MAX-phase Ti2GaN by r2SCAN+rVV10 → magnetic moment 0.00 μB per atom
CuAlSbI (R3m, No. 160) by HSE06 → magnetic moment 0.00 μB per atom
Ra2LaSbO6 (Fm-3m) by r²SCAN → magnetic moment 0.00 μB per atom
CuS2 (Pnnm) by r²SCAN → magnetic moment 0.00 μB per atom
NaLi3Zr2N4 (P3m1, No. 156) by r²SCAN → magnetic moment 0.00 μB per atom
K2ZrS2F2 (C2/m) by r2SCAN+rVV10 → magnetic moment 0.00 μB per atom
MgAuGa (P-62m) by PBEsol → magnetic moment 0.00 μB per atom
CsK5O2I2 (P4/mmm) by r2SCAN+rVV10 → magnetic moment 0.00 μB per atom
Ga2GeSe2 (P3m1, No. 156) by r2SCAN+rVV10 → magnetic moment 0.00 μB per atom
NaNO3 (sodium nitrate) (P2/c, No. 13) by r²SCAN → magnetic moment 0.00 μB per atom
Zn2Se4O9 (P2, No. 3) by r2SCAN+rVV10 → magnetic moment 0.00 μB per atom
Mg6HfAlB4 (P-6m2, No. 187) by r²SCAN → magnetic moment 0.00 μB per atom